Relaxed structures from a DFT study of interstitial Cu at the B core of the 30° Shockley partial in BP (F-43m)

They can include metastable forms and reference structures, such as a clean host or a free molecule. Learned potentials proposed many of the starting structures, and made any amorphous part.

The host alone in the dipole's cell (288 B and 288 P atoms), relaxed in r2SCAN:
576
Lattice="17.1489 -15.7539 0.7958 16.2748 15.7539 -0.6512 0 0 12.8304" pbc="T T T"
P 10.004 7.538 -0.247
B 11.877 8.188 -0.155
B 22.994 8.188 -0.196
P 13.77 4.908 -0.102
P 19.335 4.909 -0.083
B 15.624 5.56 -0.082
B 21.172 5.571 -0.125
P 15.607 7.524 -0.094
P 21.155 7.524 -0.135
B 17.461 8.176 -0.09
P 17.467 10.139 -0.069
P 11.893 10.165 -0.136
B 13.769 10.807 -0.077
B 19.317 10.789 -0.087
P 17.543 2.288 -0.014
B 13.817 2.943 -0.049
B 19.377 2.948 -0.039
P 13.815 12.774 -0.013
P 19.342 12.752 -0.035
B 15.689 13.43 0.011
P 10.334 -0.368 0.145
P 15.791 -0.333 0.085
B 12.126 0.313 0.074
B 17.62 0.324 0.066
B 10.367 -2.345 0.241
B 21.469 -2.281 0.212
P 23.419 -5.548 0.361
B 8.578 -5.028 0.378
B 25.289 -4.864 0.449
P 8.58 -3.116 0.373
P 25.293 -2.86 0.407
P 6.719 -5.63 0.468
B 4.905 -2.349 0.572
B 27.21 -2.253 0.729
P 4.957 -0.354 0.704
B 3.175 0.332 0.787
P 32.966 -0.337 0.925
B 31.151 0.335 0.969
P 3.363 2.31 0.958
B 5.263 2.951 1.032
P 27.367 -0.283 1.089
P 5.304 4.922 1.101
B 27.6 3.023 1.228
P 27.619 4.964 1.257
B 7.187 5.552 1.256
B 9.069 8.212 1.323
P 9.143 2.24 1.43
P 25.768 2.395 1.411
P 10.961 4.901 1.423
B 23.934 5.607 1.374
P 23.923 7.547 1.38
B 11.001 2.929 1.489
B 22.141 2.966 1.505
P 16.559 4.905 1.532
P 22.105 4.925 1.466
B 12.824 5.561 1.482
B 18.405 5.56 1.521
P 12.813 7.532 1.465
P 18.386 7.52 1.509
B 14.677 8.181 1.505
B 20.231 8.172 1.481
P 14.689 10.149 1.528
P 20.231 10.127 1.498
B 16.551 10.8 1.545
P 7.673 -0.543 1.598
B 20.405 0.332 1.642
P 14.762 2.287 1.581
P 20.317 2.296 1.565
B 16.605 2.943 1.578
P 16.591 12.766 1.603
B 18.447 13.424 1.595
B 16.824 -12.771 1.746
P 13.025 -0.343 1.712
P 18.575 -0.33 1.672
P 24.075 -0.275 1.668
B 9.383 0.291 1.715
B 14.855 0.323 1.68
P 14.968 -13.434 1.753
P 16.867 -10.807 1.805
B 18.728 -10.154 1.823
P 18.745 -8.187 1.847
B 15.035 -7.53 1.843
P 15.02 -5.57 1.832
B 16.865 -4.914 1.822
P 11.288 -2.98 1.848
P 16.822 -2.951 1.776
B 13.112 -2.307 1.788
B 18.665 -2.294 1.773
B 13.186 -10.14 1.853
P 13.19 -8.186 1.871
B 20.607 -7.535 1.888
P 20.601 -5.564 1.871
B 11.319 -4.939 1.886
B 22.462 -4.901 1.93
P 22.43 -2.928 1.864
B 24.283 -2.233 1.922
P 24.352 -8.21 2.03
B 9.498 -7.564 1.968
P 9.491 -5.623 1.974
B 7.649 -2.438 1.964
B 25.763 0.535 1.987
P 26.232 -5.55 2.097
B 5.799 -4.983 2.095
P 5.81 -3.039 2.127
B 28.116 -4.921 2.252
P 28.154 -2.949 2.32
B 6.027 0.295 2.278
B 30.056 -2.313 2.394
P 2.266 -0.343 2.373
B 0.45 0.331 2.418
P 30.244 -0.334 2.559
B 28.466 0.338 2.635
P 6.213 2.259 2.628
P 28.514 2.332 2.776
B 8.13 2.868 2.941
P 8.132 4.87 2.904
B 26.699 5.616 2.882
B 24.84 3.114 2.978
P 24.84 5.014 2.972
B 10.005 5.549 2.992
P 10.005 7.539 2.961
B 23.001 8.18 3.011
P 11.96 2.276 3.141
P 23.056 2.333 3.113
P 13.767 4.906 3.106
P 19.339 4.908 3.124
B 15.622 5.56 3.126
B 21.178 5.569 3.081
P 15.607 7.525 3.113
P 21.158 7.523 3.072
B 11.876 8.19 3.054
B 17.462 8.177 3.117
P 17.47 10.141 3.138
P 11.891 10.167 3.074
B 13.766 10.808 3.135
B 19.323 10.793 3.12
B 23.09 0.354 3.218
P 17.549 2.288 3.192
B 13.812 2.941 3.161
B 19.384 2.947 3.167
P 13.809 12.775 3.2
P 19.358 12.757 3.169
B 15.682 13.43 3.224
P 17.726 -13.438 3.339
P 15.807 -0.333 3.289
P 21.303 -0.317 3.281
B 12.067 0.313 3.303
B 17.639 0.325 3.269
B 14.074 -12.761 3.384
B 19.599 -12.776 3.364
P 14.102 -10.801 3.437
P 19.65 -10.81 3.428
B 15.95 -10.148 3.42
P 15.961 -8.185 3.442
B 17.813 -7.532 3.447
P 17.801 -5.568 3.435
B 14.09 -4.919 3.436
P 14.05 -2.959 3.393
P 19.612 -2.949 3.402
B 15.884 -2.296 3.368
B 21.458 -2.28 3.423
P 10.232 -0.375 3.375
B 21.524 -10.166 3.489
P 10.427 -8.201 3.547
P 21.545 -8.19 3.509
B 12.266 -7.537 3.487
P 12.253 -5.583 3.478
B 19.654 -4.913 3.455
B 10.351 -2.331 3.454
B 23.416 -7.538 3.6
P 23.42 -5.549 3.568
B 8.554 -4.963 3.591
P 8.54 -3.002 3.589
P 25.305 -2.873 3.608
P 6.717 -5.625 3.677
B 25.294 -4.87 3.654
B 4.938 -2.351 3.778
B 27.235 -2.265 3.918
P 5.077 -0.373 3.886
B 25.799 0.531 3.874
B 3.248 0.322 3.966
P 27.478 -0.297 4.188
P 32.943 -0.336 4.155
B 31.124 0.335 4.203
P 3.376 2.303 4.157
B 5.27 2.943 4.228
P 5.309 4.918 4.304
B 27.615 3.029 4.407
P 25.793 2.389 4.477
P 27.624 4.967 4.456
B 7.189 5.55 4.461
B 9.068 8.213 4.532
P 9.117 2.23 4.646
P 10.956 4.896 4.633
B 23.933 5.609 4.607
P 23.923 7.548 4.604
B 10.989 2.92 4.699
B 22.137 2.968 4.723
P 16.56 4.906 4.738
P 22.103 4.926 4.682
B 12.821 5.557 4.69
B 18.405 5.559 4.727
P 12.812 7.529 4.672
P 18.385 7.519 4.716
B 14.677 8.179 4.712
B 20.23 8.171 4.688
P 14.69 10.147 4.735
P 20.228 10.124 4.707
P 24.181 -0.269 4.764
P 14.765 2.287 4.785
P 20.313 2.296 4.781
B 16.607 2.943 4.784
B 16.553 10.799 4.751
P 16.595 12.765 4.807
B 18.453 13.423 4.797
P 13.042 -0.342 4.9
P 18.565 -0.33 4.897
B 14.865 0.323 4.875
B 20.388 0.332 4.873
P 14.962 -13.434 4.968
B 16.82 -12.771 4.959
P 16.865 -10.806 5.015
B 18.727 -10.152 5.032
P 15.02 -5.57 5.041
B 16.864 -4.914 5.03
P 11.292 -2.981 5.047
P 16.821 -2.951 4.985
B 13.115 -2.306 4.99
B 18.662 -2.294 4.984
B 9.274 0.279 4.984
B 13.189 -10.138 5.058
P 13.192 -8.185 5.079
P 18.745 -8.185 5.055
B 15.035 -7.529 5.051
B 20.608 -7.532 5.096
P 20.604 -5.56 5.079
B 11.321 -4.94 5.087
B 22.467 -4.896 5.136
P 22.441 -2.92 5.067
B 24.306 -2.225 5.113
P 24.353 -8.211 5.236
B 9.498 -7.565 5.164
P 9.492 -5.625 5.162
P 26.23 -5.548 5.307
B 5.793 -4.987 5.307
B 7.623 -2.431 5.262
P 5.797 -3.046 5.353
B 28.11 -4.916 5.465
P 28.144 -2.939 5.537
B 30.041 -2.308 5.609
P 2.295 -0.344 5.559
B 0.478 0.331 5.608
B 5.912 0.313 5.551
P 7.613 -0.539 5.664
P 30.158 -0.324 5.794
P 6.189 2.272 5.85
B 28.314 0.361 5.873
P 28.469 2.338 5.989
P 8.127 4.874 6.114
B 26.704 5.606 6.088
B 8.12 2.876 6.153
B 24.902 2.962 6.177
P 24.872 4.934 6.175
B 10.003 5.549 6.201
P 10.004 7.538 6.168
B 22.994 8.188 6.219
P 11.969 2.277 6.344
P 23.082 2.314 6.315
P 13.77 4.908 6.313
P 19.335 4.909 6.332
B 15.624 5.56 6.333
B 21.172 5.571 6.29
P 15.607 7.524 6.321
P 21.155 7.524 6.28
B 11.877 8.188 6.26
B 17.461 8.176 6.325
P 17.467 10.139 6.346
P 11.893 10.165 6.279
B 13.769 10.807 6.338
B 19.317 10.789 6.329
B 23.225 0.358 6.4
P 17.543 2.288 6.401
B 13.817 2.943 6.367
B 19.377 2.948 6.376
P 13.815 12.774 6.402
P 19.342 12.752 6.38
B 15.689 13.43 6.426
P 17.735 -13.438 6.542
P 15.791 -0.333 6.5
P 21.376 -0.318 6.469
B 12.126 0.313 6.489
B 17.62 0.324 6.481
B 14.052 -12.768 6.595
B 19.607 -12.778 6.566
P 14.094 -10.804 6.646
P 19.653 -10.812 6.633
B 15.946 -10.15 6.628
P 17.803 -5.567 6.642
B 14.086 -4.919 6.644
P 14.045 -2.958 6.602
P 19.617 -2.945 6.608
B 15.879 -2.297 6.576
B 21.469 -2.281 6.628
P 10.334 -0.368 6.56
B 21.526 -10.169 6.694
P 15.96 -8.186 6.65
P 21.546 -8.191 6.715
B 12.263 -7.538 6.695
B 17.813 -7.532 6.655
P 12.248 -5.583 6.686
B 19.657 -4.911 6.663
B 10.367 -2.345 6.657
P 10.422 -8.2 6.755
B 23.416 -7.538 6.807
P 23.419 -5.548 6.776
B 8.578 -5.028 6.793
P 8.58 -3.116 6.789
P 25.293 -2.86 6.822
P 6.719 -5.63 6.883
B 25.289 -4.864 6.864
B 4.905 -2.349 6.988
B 27.21 -2.253 7.144
P 4.957 -0.354 7.119
B 3.175 0.332 7.202
P 32.966 -0.337 7.34
B 31.151 0.336 7.384
P 3.363 2.31 7.373
B 5.263 2.951 7.447
P 27.367 -0.283 7.504
P 5.304 4.922 7.517
B 27.6 3.023 7.643
P 27.619 4.964 7.672
B 7.187 5.552 7.671
B 9.069 8.212 7.738
P 9.143 2.24 7.845
P 25.768 2.395 7.826
P 10.961 4.901 7.839
B 23.934 5.607 7.789
P 23.923 7.547 7.795
B 11.001 2.929 7.904
B 22.141 2.966 7.92
P 16.559 4.905 7.947
P 22.105 4.925 7.881
B 12.824 5.561 7.897
B 18.405 5.56 7.936
P 12.813 7.532 7.88
P 18.386 7.52 7.925
B 14.677 8.181 7.92
B 20.231 8.172 7.896
P 14.689 10.149 7.943
P 20.231 10.127 7.913
P 7.673 -0.543 8.013
P 14.762 2.287 7.996
P 20.317 2.296 7.98
B 16.605 2.943 7.993
B 16.551 10.8 7.961
P 16.591 12.766 8.018
B 18.447 13.424 8.01
P 13.025 -0.343 8.127
P 18.575 -0.33 8.088
P 24.075 -0.275 8.083
B 9.383 0.291 8.13
B 14.855 0.323 8.096
B 20.405 0.332 8.057
P 14.968 -13.434 8.168
B 16.824 -12.771 8.161
P 16.867 -10.807 8.221
B 18.728 -10.154 8.238
P 15.02 -5.57 8.247
B 16.865 -4.914 8.237
P 16.822 -2.951 8.191
B 13.112 -2.307 8.203
B 18.665 -2.294 8.188
B 13.186 -10.14 8.268
P 13.19 -8.186 8.286
P 18.745 -8.187 8.262
B 15.035 -7.53 8.258
B 20.607 -7.535 8.303
P 20.601 -5.564 8.287
B 11.319 -4.939 8.301
B 22.462 -4.901 8.345
P 11.288 -2.98 8.263
P 22.43 -2.928 8.279
B 24.283 -2.233 8.337
P 24.353 -8.21 8.445
B 9.498 -7.564 8.383
P 9.491 -5.623 8.389
B 7.649 -2.438 8.38
B 25.763 0.535 8.402
P 26.232 -5.55 8.512
B 5.799 -4.983 8.51
P 5.81 -3.039 8.542
B 28.116 -4.921 8.667
P 28.154 -2.949 8.735
B 6.027 0.295 8.693
B 30.056 -2.313 8.809
P 2.266 -0.343 8.789
B 0.45 0.331 8.834
P 30.244 -0.334 8.974
P 6.213 2.259 9.043
B 28.466 0.338 9.05
P 28.513 2.332 9.192
P 8.132 4.87 9.319
B 26.699 5.616 9.297
B 8.13 2.868 9.356
B 24.84 3.114 9.393
P 24.84 5.014 9.388
B 10.005 5.549 9.408
P 10.005 7.539 9.377
B 23.001 8.18 9.427
P 23.056 2.333 9.529
P 13.767 4.906 9.521
P 19.339 4.908 9.539
B 15.622 5.56 9.541
B 21.178 5.569 9.497
P 15.607 7.525 9.528
P 21.158 7.523 9.487
B 11.876 8.19 9.469
B 17.462 8.177 9.532
P 11.891 10.167 9.489
B 13.766 10.808 9.55
B 19.323 10.793 9.535
B 23.091 0.354 9.634
P 11.96 2.276 9.556
P 17.549 2.288 9.608
B 13.812 2.941 9.576
B 19.384 2.947 9.582
P 17.47 10.141 9.553
P 13.809 12.775 9.615
P 19.358 12.757 9.584
B 15.682 13.43 9.639
P 15.807 -0.333 9.704
P 21.303 -0.317 9.697
B 12.067 0.313 9.718
B 17.639 0.325 9.684
P 17.726 -13.438 9.754
B 14.074 -12.761 9.8
B 19.599 -12.776 9.779
P 19.65 -10.81 9.843
B 15.95 -10.148 9.835
P 14.05 -2.959 9.808
P 19.612 -2.949 9.817
B 15.884 -2.296 9.783
B 21.458 -2.28 9.838
P 10.232 -0.374 9.79
P 14.102 -10.801 9.852
B 21.524 -10.166 9.904
P 15.961 -8.185 9.857
P 21.545 -8.19 9.924
B 12.266 -7.537 9.902
B 17.813 -7.532 9.862
P 12.253 -5.583 9.893
P 17.801 -5.568 9.85
B 14.09 -4.919 9.851
B 19.654 -4.913 9.871
B 10.351 -2.331 9.869
P 10.427 -8.201 9.962
B 23.416 -7.538 10.015
P 23.42 -5.549 9.983
B 8.554 -4.963 10.006
P 8.54 -3.002 10.004
P 25.305 -2.873 10.024
P 6.717 -5.625 10.092
B 25.294 -4.87 10.069
B 4.938 -2.351 10.193
B 27.234 -2.265 10.334
P 5.077 -0.373 10.301
B 25.799 0.531 10.289
B 3.248 0.322 10.381
P 27.478 -0.297 10.603
P 32.943 -0.336 10.57
B 31.124 0.335 10.619
P 3.376 2.303 10.572
B 5.27 2.943 10.644
P 5.309 4.918 10.719
B 27.615 3.029 10.822
P 25.793 2.389 10.892
P 27.624 4.967 10.871
B 7.189 5.55 10.876
B 9.068 8.213 10.947
P 10.956 4.896 11.048
B 23.933 5.609 11.022
P 23.923 7.548 11.019
P 9.117 2.23 11.062
B 10.989 2.92 11.114
B 22.137 2.968 11.138
P 22.103 4.926 11.097
B 12.821 5.557 11.105
B 18.405 5.559 11.142
P 12.812 7.529 11.087
P 18.385 7.519 11.131
B 14.677 8.179 11.127
B 20.23 8.171 11.103
P 14.69 10.147 11.15
P 20.228 10.124 11.122
P 24.181 -0.269 11.179
P 14.765 2.287 11.2
P 20.313 2.296 11.196
B 16.607 2.943 11.199
P 16.56 4.906 11.153
B 16.553 10.799 11.167
P 16.595 12.765 11.222
B 18.453 13.423 11.212
P 13.042 -0.342 11.316
P 18.565 -0.33 11.312
B 14.865 0.323 11.29
B 20.388 0.332 11.288
P 14.962 -13.434 11.383
B 16.82 -12.771 11.374
P 16.865 -10.806 11.43
B 18.727 -10.152 11.448
B 16.864 -4.914 11.446
P 16.821 -2.951 11.4
B 13.115 -2.306 11.405
B 18.662 -2.294 11.399
B 9.274 0.279 11.399
B 13.189 -10.138 11.473
P 13.192 -8.185 11.494
P 18.745 -8.185 11.471
B 15.035 -7.529 11.466
B 20.608 -7.532 11.512
P 15.02 -5.57 11.456
P 20.604 -5.56 11.494
B 11.321 -4.94 11.502
P 11.292 -2.981 11.463
P 22.441 -2.92 11.482
B 24.306 -2.225 11.528
B 9.498 -7.565 11.58
P 9.492 -5.625 11.577
B 22.467 -4.896 11.551
P 24.353 -8.211 11.652
P 26.23 -5.548 11.722
B 5.793 -4.987 11.722
B 7.623 -2.431 11.677
P 5.797 -3.046 11.768
B 28.11 -4.916 11.88
P 28.144 -2.939 11.952
B 30.041 -2.308 12.024
P 2.295 -0.344 11.974
B 0.478 0.331 12.023
B 5.912 0.313 11.967
P 7.613 -0.539 12.079
P 30.158 -0.324 12.209
B 28.314 0.361 12.288
P 6.189 2.272 12.265
P 28.469 2.338 12.404
P 8.127 4.874 12.529
B 26.704 5.606 12.504
B 8.12 2.876 12.568
B 24.902 2.962 12.592
P 24.872 4.934 12.59
B 10.003 5.549 12.616
P 23.082 2.314 12.73
B 23.225 0.358 12.815
P 11.969 2.277 12.759
P 21.376 -0.318 12.884
P 17.735 -13.438 12.957
B 14.052 -12.768 13.01
B 19.607 -12.778 12.981
P 19.653 -10.812 13.048
B 15.946 -10.15 13.043
P 14.045 -2.958 13.017
P 19.617 -2.945 13.023
B 15.879 -2.297 12.992
P 14.094 -10.804 13.061
B 21.526 -10.169 13.109
P 15.96 -8.186 13.065
P 21.546 -8.191 13.13
B 12.263 -7.538 13.11
B 17.813 -7.532 13.07
P 12.248 -5.583 13.102
P 17.803 -5.567 13.057
B 14.086 -4.919 13.06
B 19.657 -4.911 13.078
P 10.422 -8.2 13.17
B 23.416 -7.538 13.222
